Relaxed structures from a DFT study of Nb on Pd's site at the 1/2⟨110⟩ edge dislocation in Pd (Fm-3m)

They can include metastable forms and reference structures, such as a clean host or a free molecule. Learned potentials proposed many of the starting structures, and made any amorphous part.

The defect in the dipole's cell (NbPd743), relaxed in PBEsol with the first 504 atoms held:
744
Lattice="42.7653 0 0 0.0709 26.8455 2.3746 0 0 9.4982" pbc="T T T"
Pd 17.099 1.223 0.717
Pd 42.672 1.163 0.729
Pd 2.759 1.301 0.702
Pd 5.615 1.403 0.681
Pd 8.49 1.445 0.675
Pd 11.375 1.429 0.677
Pd 14.242 1.353 0.69
Pd 28.56 7.422 0.691
Pd 31.296 7.415 0.692
Pd 34.032 7.45 0.688
Pd 25.825 7.469 0.686
Pd 36.768 7.527 0.678
Pd 23.094 7.56 0.677
Pd 17.703 7.836 0.699
Pd 2.09 7.926 0.721
Pd 36.985 0.884 0.775
Pd 39.826 1.018 0.753
Pd 15.075 7.994 0.783
Pd 4.701 8.055 0.832
Pd 12.482 8.064 0.921
Pd 9.889 8.043 1.013
Pd 7.291 8.064 0.969
Pd 1.243 3.424 1.444
Pd 15.761 3.484 1.424
Pd 4.111 3.552 1.403
Pd 7.01 3.616 1.367
Pd 9.948 3.619 1.358
Pd 12.875 3.589 1.381
Pd 35.514 3.035 1.523
Pd 38.33 3.146 1.502
Pd 18.623 3.336 1.463
Pd 41.16 3.28 1.475
Pd 27.237 9.691 1.487
Pd 29.941 9.666 1.484
Pd 32.646 9.678 1.485
Pd 35.349 9.732 1.488
Pd 24.538 9.759 1.493
Pd 38.043 9.832 1.492
Pd 21.853 9.876 1.502
Pd 19.187 10.027 1.525
Pd 40.721 9.968 1.505
Pd 0.616 10.122 1.538
Pd 16.535 10.191 1.566
Pd 3.267 10.27 1.586
Pd 5.924 10.349 1.65
Pd 13.882 10.313 1.624
Pd 37.923 16.639 1.573
Pd 40.577 16.795 1.613
Pd 0.483 16.94 1.633
Pd 16.674 16.993 1.633
Pd 3.171 17.056 1.639
Pd 5.872 17.128 1.643
Pd 11.281 17.143 1.644
Pd 13.982 17.092 1.639
Pd 8.577 17.154 1.645
Pd 11.226 10.348 1.686
Pd 8.577 10.352 1.699
Pd 8.475 5.786 1.98
Pd 11.438 5.781 2
Pd 14.426 5.729 2.107
Pd 5.493 5.775 2.059
Pd 39.642 5.413 2.242
Pd 20.17 5.457 2.229
Pd 42.453 5.544 2.21
Pd 17.334 5.599 2.187
Pd 2.546 5.68 2.16
Pd 25.754 5.236 2.28
Pd 28.529 5.183 2.29
Pd 31.3 5.176 2.292
Pd 34.073 5.216 2.284
Pd 22.97 5.331 2.259
Pd 36.852 5.298 2.267
Pd 33.977 11.957 2.293
Pd 36.66 12.037 2.307
Pd 39.332 12.167 2.324
Pd 41.996 12.32 2.348
Pd 4.317 26.004 2.342
Pd 12.827 26.043 2.337
Pd 7.152 26.075 2.332
Pd 9.99 26.089 2.332
Pd 17.918 12.384 2.362
Pd 1.894 12.47 2.375
Pd 15.253 12.525 2.39
Pd 4.564 12.58 2.404
Pd 7.238 12.622 2.434
Pd 9.909 12.623 2.443
Pd 12.581 12.602 2.422
Pd 39.099 18.989 2.442
Pd 4.473 19.346 2.444
Pd 15.414 19.299 2.449
Pd 7.209 19.397 2.438
Pd 9.945 19.406 2.438
Pd 12.681 19.374 2.441
Pd 38.553 25.603 2.409
Pd 41.402 25.748 2.385
Pd 1.48 25.888 2.362
Pd 15.665 25.943 2.352
Pd 41.786 19.131 2.461
Pd 1.74 19.254 2.455
Pd 9.933 1.444 3.05
Pd 21.734 7.62 3.048
Pd 38.132 7.58 3.047
Pd 40.849 7.706 3.042
Pd 38.405 0.949 3.139
Pd 41.248 1.09 3.115
Pd 1.333 1.235 3.09
Pd 15.671 1.293 3.078
Pd 4.186 1.359 3.065
Pd 7.05 1.432 3.051
Pd 12.811 1.399 3.056
Pd 27.192 7.44 3.064
Pd 29.928 7.414 3.066
Pd 32.664 7.428 3.065
Pd 24.458 7.51 3.056
Pd 35.4 7.484 3.058
Pd 0.767 7.849 3.065
Pd 19.036 7.759 3.056
Pd 16.382 7.917 3.107
Pd 3.401 8 3.143
Pd 37.971 14.367 3.131
Pd 13.777 8.047 3.224
Pd 40.634 14.519 3.158
Pd 0.533 14.671 3.181
Pd 16.62 14.729 3.186
Pd 3.207 14.797 3.197
Pd 13.942 14.833 3.203
Pd 5.89 14.87 3.212
Pd 8.575 14.893 3.223
Pd 11.259 14.882 3.219
Pd 3.027 21.535 3.233
Pd 5.805 21.612 3.218
Pd 8.577 21.646 3.212
Pd 11.348 21.633 3.215
Pd 14.124 21.575 3.226
Pd 5.997 8.076 3.279
Pd 40.196 21.293 3.289
Pd 0.238 21.423 3.258
Pd 8.589 8.047 3.383
Pd 11.187 8.053 3.356
Pd 8.476 3.621 3.733
Pd 11.417 3.611 3.74
Pd 17.194 3.412 3.819
Pd 42.581 3.352 3.835
Pd 2.674 3.493 3.799
Pd 14.322 3.546 3.776
Pd 5.555 3.595 3.758
Pd 34.11 2.994 3.905
Pd 36.921 3.086 3.888
Pd 39.743 3.211 3.863
Pd 20.046 3.261 3.853
Pd 25.887 9.719 3.865
Pd 28.589 9.673 3.86
Pd 31.293 9.667 3.858
Pd 33.998 9.699 3.861
Pd 23.193 9.812 3.871
Pd 36.698 9.776 3.864
Pd 20.518 9.949 3.886
Pd 39.384 9.897 3.871
Pd 42.053 10.044 3.894
Pd 17.86 10.109 3.918
Pd 1.941 10.2 3.935
Pd 4.595 10.321 3.991
Pd 12.553 10.34 4.032
Pd 15.209 10.262 3.968
Pd 39.249 16.718 3.97
Pd 41.91 16.87 4
Pd 1.825 17.003 4.012
Pd 15.33 17.049 4.011
Pd 4.52 17.098 4.015
Pd 7.224 17.146 4.019
Pd 12.632 17.124 4.016
Pd 9.929 17.153 4.02
Pd 41.49 23.557 4.024
Pd 1.553 23.69 3.998
Pd 15.594 23.741 3.99
Pd 4.367 23.796 3.978
Pd 12.782 23.831 3.973
Pd 7.174 23.86 3.968
Pd 9.977 23.872 3.967
Pd 9.901 10.349 4.076
Pd 7.252 10.355 4.055
Pd 38.644 23.414 4.054
Pd 6.989 5.788 4.382
Pd 9.954 5.783 4.352
Pd 12.933 5.767 4.423
Pd 4.006 5.738 4.491
Pd 15.892 5.67 4.529
Pd 24.363 5.279 4.645
Pd 21.572 5.391 4.62
Pd 38.245 5.352 4.63
Pd 18.758 5.527 4.585
Pd 41.043 5.477 4.601
Pd 1.108 5.613 4.563
Pd 27.142 5.204 4.661
Pd 29.914 5.174 4.666
Pd 32.686 5.19 4.664
Pd 35.461 5.252 4.652
Pd 35.319 11.989 4.675
Pd 37.998 12.097 4.69
Pd 40.665 12.242 4.71
Pd 19.249 12.303 4.723
Pd 0.562 12.397 4.736
Pd 42.824 25.82 4.747
Pd 17.086 25.878 4.738
Pd 2.899 25.951 4.726
Pd 5.735 26.046 4.71
Pd 14.246 25.999 4.718
Pd 8.571 26.089 4.706
Pd 11.409 26.073 4.708
Pd 3.228 12.533 4.763
Pd 16.587 12.46 4.75
Pd 5.901 12.609 4.794
Pd 8.574 12.625 4.817
Pd 11.244 12.617 4.81
Pd 13.917 12.572 4.78
Pd 40.437 19.062 4.831
Pd 0.378 19.195 4.834
Pd 3.105 19.305 4.824
Pd 14.048 19.342 4.819
Pd 5.841 19.377 4.815
Pd 8.577 19.406 4.812
Pd 11.313 19.395 4.813
Pd 37.128 25.535 4.797
Pd 39.978 25.675 4.771
Pd 5.615 1.403 5.43
Pd 8.49 1.445 5.424
Pd 11.375 1.429 5.426
Pd 14.242 1.353 5.44
Pd 28.56 7.422 5.44
Pd 31.296 7.415 5.441
Pd 34.032 7.45 5.437
Pd 25.825 7.469 5.435
Pd 36.768 7.527 5.427
Pd 23.094 7.56 5.426
Pd 39.493 7.641 5.417
Pd 20.381 7.686 5.423
Pd 17.703 7.836 5.448
Pd 42.196 7.776 5.423
Pd 36.985 0.884 5.524
Pd 39.826 1.018 5.502
Pd 17.099 1.223 5.466
Pd 42.672 1.163 5.478
Pd 2.759 1.301 5.452
Pd 2.09 7.926 5.47
Pd 15.075 7.994 5.532
Pd 36.638 14.301 5.492
Pd 39.303 14.441 5.519
Pd 41.965 14.597 5.545
Pd 4.701 8.055 5.581
Pd 1.869 14.739 5.564
Pd 17.954 14.658 5.551
Pd 4.548 14.841 5.579
Pd 15.282 14.788 5.569
Pd 7.233 14.886 5.593
Pd 9.917 14.891 5.597
Pd 12.601 14.864 5.586
Pd 41.603 21.359 5.647
Pd 1.634 21.482 5.619
Pd 15.515 21.529 5.611
Pd 4.417 21.579 5.599
Pd 7.191 21.635 5.588
Pd 9.963 21.645 5.587
Pd 12.735 21.609 5.594
Pd 7.291 8.064 5.718
Pd 12.482 8.064 5.67
Pd 38.778 21.224 5.683
Pd 9.889 8.043 5.763
Pd 7.01 3.616 6.116
Pd 9.948 3.619 6.107
Pd 12.875 3.589 6.13
Pd 18.623 3.336 6.212
Pd 41.16 3.28 6.225
Pd 1.243 3.424 6.193
Pd 15.761 3.484 6.173
Pd 4.111 3.552 6.153
Pd 27.237 9.691 6.236
Pd 29.941 9.666 6.233
Pd 32.646 9.678 6.234
Pd 35.349 9.732 6.237
Pd 24.538 9.759 6.242
Pd 38.043 9.832 6.241
Pd 35.514 3.035 6.272
Pd 38.33 3.146 6.251
Pd 21.853 9.876 6.251
Pd 19.187 10.027 6.274
Pd 40.721 9.968 6.254
Pd 0.616 10.122 6.287
Pd 16.535 10.191 6.316
Pd 3.267 10.27 6.336
Pd 37.923 16.639 6.322
Pd 5.771 23.834 6.346
Pd 8.575 23.873 6.341
Pd 11.379 23.858 6.343
Pd 5.924 10.349 6.399
Pd 11.226 10.348 6.435
Pd 13.882 10.313 6.373
Pd 8.577 10.352 6.448
Pd 40.577 16.795 6.362
Pd 0.483 16.94 6.382
Pd 16.674 16.993 6.382
Pd 3.171 17.056 6.388
Pd 5.872 17.128 6.392
Pd 11.281 17.143 6.393
Pd 13.982 17.092 6.388
Pd 8.577 17.154 6.395
Pd 40.069 23.486 6.413
Pd 0.141 23.626 6.385
Pd 2.961 23.748 6.362
Pd 14.187 23.792 6.355
Pd 8.475 5.786 6.729
Pd 11.438 5.781 6.749
Pd 5.493 5.775 6.808
Pd 17.334 5.599 6.937
Pd 2.546 5.68 6.909
Pd 14.426 5.729 6.856
Pd 25.754 5.236 7.029
Pd 28.529 5.183 7.039
Pd 31.3 5.176 7.041
Pd 34.073 5.216 7.034
Pd 22.97 5.331 7.008
Pd 36.852 5.298 7.016
Pd 39.642 5.413 6.991
Pd 20.17 5.457 6.978
Pd 42.453 5.544 6.959
Pd 33.977 11.957 7.042
Pd 36.66 12.037 7.057
Pd 39.332 12.167 7.073
Pd 41.996 12.32 7.097
Pd 17.918 12.384 7.111
Pd 1.894 12.47 7.124
Pd 15.253 12.525 7.139
Pd 41.402 25.748 7.134
Pd 1.48 25.888 7.111
Pd 15.665 25.943 7.102
Pd 4.317 26.004 7.091
Pd 12.827 26.043 7.086
Pd 7.152 26.075 7.082
Pd 9.99 26.089 7.081
Pd 4.564 12.58 7.153
Pd 7.238 12.622 7.183
Pd 9.909 12.623 7.192
Pd 12.581 12.602 7.171
Pd 39.099 18.989 7.191
Pd 41.786 19.131 7.21
Pd 1.74 19.254 7.204
Pd 4.473 19.346 7.193
Pd 15.414 19.299 7.198
Pd 7.209 19.397 7.187
Pd 9.945 19.406 7.187
Pd 12.681 19.374 7.19
Pd 38.553 25.603 7.159
Pd 1.333 1.235 7.839
Pd 15.671 1.293 7.827
Pd 4.186 1.359 7.814
Pd 7.05 1.432 7.799
Pd 9.933 1.444 7.799
Pd 12.811 1.399 7.805
Pd 27.192 7.44 7.813
Pd 29.928 7.414 7.815
Pd 32.664 7.428 7.814
Pd 24.458 7.51 7.805
Pd 35.4 7.484 7.807
Pd 21.734 7.62 7.797
Pd 38.132 7.58 7.796
Pd 40.849 7.706 7.791
Pd 0.767 7.849 7.814
Pd 19.036 7.759 7.804
Pd 38.405 0.949 7.887
Pd 41.248 1.09 7.864
Pd 16.382 7.917 7.856
Pd 3.401 8 7.892
Pd 37.971 14.367 7.88
Pd 40.634 14.519 7.907
Pd 0.533 14.671 7.93
Pd 16.62 14.729 7.935
Pd 3.207 14.797 7.946
Pd 13.777 8.047 7.973
Pd 5.997 8.076 8.028
Pd 13.942 14.833 7.953
Pd 5.89 14.87 7.961
Pd 8.575 14.893 7.972
Pd 11.259 14.883 7.968
Pd 40.196 21.293 8.038
Pd 0.238 21.423 8.007
Pd 3.027 21.535 7.982
Pd 5.805 21.612 7.967
Pd 8.577 21.646 7.961
Pd 11.348 21.633 7.964
Pd 14.124 21.575 7.975
Pd 8.589 8.047 8.132
Pd 11.187 8.053 8.105
Pd 2.674 3.493 8.548
Pd 14.322 3.546 8.525
Pd 5.555 3.595 8.507
Pd 8.476 3.621 8.482
Pd 11.417 3.611 8.489
Pd 36.921 3.086 8.637
Pd 39.743 3.211 8.612
Pd 20.046 3.261 8.602
Pd 17.194 3.412 8.568
Pd 42.581 3.352 8.584
Pd 25.887 9.719 8.614
Pd 28.589 9.673 8.609
Pd 31.293 9.667 8.607
Pd 33.998 9.699 8.61
Pd 23.193 9.812 8.62
Pd 36.698 9.776 8.613
Pd 20.518 9.949 8.635
Pd 39.384 9.897 8.62
Pd 42.053 10.044 8.642
Pd 34.11 2.994 8.654
Pd 17.86 10.109 8.667
Pd 1.941 10.2 8.684
Pd 4.595 10.321 8.74
Pd 15.209 10.262 8.717
Pd 39.249 16.718 8.719
Pd 41.91 16.87 8.749
Pd 1.553 23.69 8.748
Pd 15.594 23.741 8.739
Pd 4.367 23.796 8.727
Pd 12.782 23.831 8.722
Pd 7.174 23.86 8.717
Pd 9.977 23.872 8.716
Pd 9.901 10.349 8.825
Pd 12.553 10.34 8.781
Pd 7.252 10.355 8.804
Pd 1.825 17.003 8.761
Pd 15.33 17.049 8.76
Pd 4.52 17.098 8.764
Pd 7.224 17.146 8.768
Pd 12.632 17.124 8.765
Pd 9.929 17.153 8.769
Pd 38.644 23.414 8.804
Pd 41.49 23.557 8.773
Pd 6.989 5.788 9.131
Pd 9.954 5.783 9.101
Pd 4.006 5.738 9.24
Pd 12.933 5.767 9.172
Pd 18.758 5.527 9.334
Pd 1.108 5.613 9.312
Pd 15.892 5.67 9.278
Pd 27.142 5.204 9.41
Pd 29.914 5.174 9.415
Pd 32.686 5.19 9.413
Pd 24.363 5.279 9.394
Pd 35.461 5.252 9.401
Pd 21.572 5.391 9.368
Pd 38.245 5.352 9.379
Pd 41.043 5.477 9.35
Pd 35.319 11.989 9.424
Pd 37.998 12.097 9.438
Pd 40.665 12.242 9.459
Pd 19.249 12.303 9.472
Pd 0.562 12.397 9.485
Pd 3.228 12.533 9.512
Pd 16.587 12.46 9.499
Pd 5.901 12.609 9.543
Pd 13.917 12.572 9.529
Pd 37.128 25.535 9.546
Pd 39.978 25.675 9.52
Pd 42.824 25.82 9.496
Pd 17.086 25.878 9.487
Pd 2.899 25.951 9.474
Pd 5.735 26.046 9.459
Pd 14.246 25.999 9.467
Pd 8.571 26.089 9.455
Pd 11.409 26.073 9.457
Pd 8.574 12.625 9.566
Pd 11.244 12.617 9.559
Pd 40.437 19.062 9.58
Pd 0.378 19.195 9.583
Pd 3.105 19.305 9.573
Pd 14.048 19.342 9.568
Pd 5.841 19.377 9.564
Pd 8.577 19.406 9.561
Pd 11.313 19.395 9.562
Pd 39.493 7.641 10.166
Pd 20.381 7.686 10.172
Pd 42.196 7.776 10.172
Pd 36.638 14.301 10.241
Pd 39.303 14.441 10.268
Pd 41.965 14.597 10.294
Pd 1.869 14.739 10.313
Pd 17.954 14.658 10.3
Pd 4.548 14.841 10.328
Pd 15.282 14.788 10.318
Pd 7.233 14.886 10.342
Pd 9.917 14.891 10.346
Pd 12.601 14.864 10.335
Pd 4.417 21.579 10.348
Pd 7.191 21.635 10.337
Pd 9.963 21.645 10.336
Pd 12.735 21.609 10.343
Pd 38.778 21.224 10.432
Pd 41.603 21.359 10.396
Pd 1.634 21.482 10.368
Pd 15.515 21.529 10.36
Pd 0.141 23.626 11.134
Pd 2.961 23.748 11.111
Pd 5.771 23.834 11.095
Pd 14.187 23.792 11.104
Pd 8.575 23.873 11.09
Pd 11.379 23.858 11.092
Pd 40.069 23.486 11.162
Pd 19.956 1.066 0.745
Pd 25.639 0.811 0.796
Pd 28.488 0.752 0.802
Pd 31.332 0.75 0.807
Pd 34.158 0.786 0.797
Pd 22.798 0.926 0.777
Pd 27.1 2.983 1.532
Pd 29.907 2.953 1.539
Pd 32.712 2.971 1.538
Pd 24.287 3.066 1.52
Pd 21.464 3.188 1.495
Pd 24.645 16.536 1.509
Pd 35.265 16.508 1.52
Pd 21.991 16.674 1.566
Pd 19.34 16.852 1.607
Pd 28.639 18.803 2.102
Pd 31.25 18.762 2.122
Pd 33.846 18.739 2.249
Pd 26.035 18.814 2.189
Pd 28.608 11.94 2.28
Pd 31.291 11.929 2.28
Pd 25.927 11.981 2.294
Pd 23.248 12.072 2.314
Pd 20.579 12.218 2.334
Pd 36.451 18.836 2.377
Pd 23.436 18.858 2.352
Pd 20.808 19.039 2.434
Pd 24.233 25.505 2.443
Pd 35.706 25.475 2.438
Pd 21.379 25.641 2.403
Pd 18.517 25.801 2.375
Pd 18.128 19.189 2.454
Pd 27.096 25.425 2.47
Pd 29.985 25.393 2.468
Pd 32.852 25.4 2.458
Pd 21.379 0.992 3.137
Pd 18.529 1.145 3.105
Pd 27.283 14.224 3.066
Pd 29.953 14.202 3.052
Pd 32.625 14.2 3.071
Pd 24.611 14.281 3.101
Pd 35.301 14.25 3.102
Pd 21.944 14.408 3.132
Pd 29.907 0.74 3.179
Pd 27.063 0.776 3.169
Pd 32.743 0.757 3.178
Pd 35.572 0.83 3.162
Pd 24.222 0.859 3.163
Pd 19.284 14.576 3.161
Pd 22.596 21.191 3.329
Pd 37.352 21.154 3.333
Pd 19.729 21.348 3.283
Pd 16.914 21.479 3.251
Pd 34.433 21.048 3.416
Pd 25.588 21.09 3.435
Pd 31.457 21.032 3.495
Pd 28.478 21.062 3.505
Pd 25.974 16.506 3.846
Pd 28.626 16.487 3.793
Pd 31.276 16.468 3.803
Pd 25.695 3.017 3.902
Pd 28.503 2.961 3.911
Pd 31.308 2.954 3.914
Pd 22.878 3.121 3.884
Pd 33.934 16.474 3.862
Pd 23.317 16.598 3.916
Pd 36.593 16.567 3.923
Pd 20.667 16.768 3.963
Pd 18.009 16.928 3.996
Pd 21.293 23.454 4.047
Pd 18.431 23.613 4.015
Pd 32.899 23.208 4.131
Pd 24.162 23.307 4.101
Pd 35.784 23.281 4.094
Pd 29.984 23.21 4.156
Pd 27.058 23.251 4.173
Pd 27.337 18.782 4.513
Pd 29.944 18.79 4.469
Pd 32.545 18.745 4.553
Pd 24.745 18.812 4.65
Pd 29.95 11.93 4.652
Pd 32.634 11.937 4.66
Pd 24.586 12.018 4.678
Pd 27.267 11.952 4.659
Pd 21.912 12.14 4.697
Pd 35.142 18.774 4.693
Pd 37.765 18.912 4.792
Pd 22.137 18.955 4.776
Pd 19.478 19.12 4.824
Pd 16.775 19.249 4.828
Pd 28.543 25.401 4.842
Pd 31.42 25.388 4.838
Pd 34.28 25.429 4.824
Pd 25.656 25.456 4.834
Pd 22.802 25.571 4.799
Pd 19.947 25.722 4.763
Pd 28.619 14.205 5.429
Pd 31.289 14.195 5.432
Pd 28.483 0.746 5.549
Pd 25.644 0.804 5.543
Pd 34.156 0.786 5.546
Pd 22.804 0.918 5.524
Pd 19.956 1.068 5.495
Pd 25.947 14.237 5.458
Pd 33.964 14.217 5.461
Pd 23.276 14.334 5.491
Pd 20.613 14.492 5.52
Pd 31.323 0.74 5.553
Pd 18.32 21.417 5.641
Pd 35.901 21.092 5.742
Pd 21.155 21.273 5.683
Pd 32.939 21.029 5.845
Pd 24.042 21.124 5.761
Pd 30.007 21.04 5.898
Pd 27.038 21.052 5.877
Pd 21.466 3.186 6.244
Pd 27.302 16.483 6.186
Pd 29.951 16.474 6.164
Pd 32.604 16.462 6.203
Pd 29.905 2.949 6.287
Pd 27.099 2.98 6.282
Pd 32.71 2.969 6.286
Pd 24.289 3.062 6.269
Pd 24.644 16.535 6.255
Pd 35.266 16.509 6.269
Pd 21.991 16.679 6.315
Pd 19.34 16.853 6.356
Pd 37.217 23.343 6.447
Pd 19.857 23.537 6.406
Pd 17.011 23.681 6.375
Pd 25.602 23.248 6.515
Pd 28.523 23.213 6.535
Pd 31.452 23.205 6.525
Pd 34.347 23.234 6.49
Pd 22.721 23.377 6.454
Pd 28.641 18.784 6.849
Pd 26.04 18.765 6.945
Pd 31.246 18.762 6.876
Pd 28.608 11.935 7.029
Pd 31.292 11.927 7.028
Pd 25.926 11.977 7.044
Pd 33.842 18.742 6.999
Pd 23.247 12.07 7.062
Pd 20.578 12.217 7.083
Pd 36.449 18.836 7.126
Pd 23.444 18.866 7.097
Pd 18.516 25.802 7.124
Pd 20.815 19.042 7.183
Pd 18.131 19.19 7.203
Pd 27.097 25.416 7.207
Pd 29.98 25.383 7.215
Pd 32.854 25.4 7.209
Pd 24.232 25.498 7.194
Pd 35.706 25.475 7.186
Pd 21.374 25.644 7.156
Pd 27.284 14.219 7.815
Pd 29.955 14.193 7.8
Pd 32.626 14.198 7.819
Pd 24.61 14.273 7.849
Pd 29.906 0.738 7.928
Pd 27.063 0.768 7.924
Pd 32.741 0.757 7.926
Pd 35.572 0.831 7.911
Pd 24.224 0.855 7.91
Pd 21.382 0.99 7.884
Pd 18.529 1.145 7.854
Pd 35.302 14.25 7.852
Pd 21.942 14.404 7.879
Pd 19.283 14.576 7.909
Pd 19.732 21.349 8.036
Pd 16.914 21.478 7.998
Pd 22.608 21.19 8.106
Pd 37.353 21.154 8.079
Pd 34.432 21.049 8.168
Pd 25.601 21.055 8.245
Pd 28.512 21.043 8.288
Pd 31.46 21.028 8.27
Pd 28.625 16.482 8.545
Pd 22.879 3.121 8.631
Pd 25.975 16.502 8.595
Pd 31.274 16.462 8.551
Pd 33.934 16.473 8.61
Pd 25.695 3.016 8.651
Pd 28.503 2.959 8.66
Pd 31.308 2.955 8.662
Pd 23.313 16.588 8.661
Pd 36.594 16.567 8.672
Pd 20.665 16.766 8.711
Pd 18.007 16.928 8.745
Pd 35.786 23.281 8.843
Pd 21.29 23.455 8.803
Pd 18.43 23.613 8.765
Pd 27.066 23.206 8.916
Pd 29.986 23.211 8.905
Pd 32.903 23.21 8.887
Pd 24.171 23.296 8.853
Pd 29.939 18.775 9.222
Pd 32.546 18.74 9.304
Pd 27.321 18.824 9.265
Pd 29.949 11.928 9.401
Pd 32.634 11.936 9.409
Pd 24.587 12.017 9.428
Pd 27.267 11.955 9.41
Pd 21.912 12.138 9.447
Pd 24.724 18.777 9.399
Pd 35.143 18.774 9.443
Pd 22.127 18.949 9.529
Pd 37.766 18.911 9.54
Pd 22.807 25.565 9.547
Pd 19.945 25.723 9.514
Pd 19.473 19.119 9.572
Pd 16.773 19.248 9.576
Pd 25.666 25.443 9.58
Pd 28.537 25.395 9.59
Pd 31.42 25.387 9.588
Pd 34.282 25.43 9.575
Pd 25.948 14.245 10.206
Pd 28.619 14.21 10.179
Pd 31.289 14.192 10.181
Pd 33.964 14.216 10.21
Pd 23.275 14.33 10.24
Pd 20.613 14.49 10.269
Pd 21.153 21.271 10.431
Pd 18.313 21.417 10.389
Pd 24.118 21.109 10.526
Pd 35.912 21.093 10.49
Pd 29.951 21.037 10.645
Pd 32.951 21.028 10.594
Nb 27.091 21.062 10.634
Pd 27.3 16.501 10.937
Pd 29.949 16.476 10.913
Pd 32.603 16.459 10.952
Pd 17.009 23.682 11.125
Pd 25.646 23.223 11.245
Pd 34.349 23.234 11.239
Pd 37.218 23.345 11.197
Pd 22.74 23.369 11.194
Pd 19.857 23.535 11.154
Pd 28.489 23.195 11.278
Pd 31.437 23.202 11.269
